formula  space group  case  method  mean distance to the nearest neighbour [Å]  mean distance from the Co site to its 8 nearest neighbours [Å]
cobalt monogermanide  Pm-3m  fixed RuGe cell  PBE  2.630  2.630